First-principles data

Calculations on near-interface O vacancy in GeO2/Ge(001) (4.1 Å into the amorphous GeO2 from interface 1, at a site bonded to 2 Ge) with HSE06 (remark: one site in one model; shallow levels aren't counted) yield a stable charge across the gap of Ge of 0.00 e.